Simulation summary

r2SCAN meta-GGA gives Ru at the Σ9 (114)[1-10] symmetric tilt grain boundary in fcc Cu (one solute atom per 1.08 nm²) (remark: this method missed its lab check) a solute binding energy at the most stable site relative to a substitutional site in bulk Cu, negative if bound of -0.22 eV.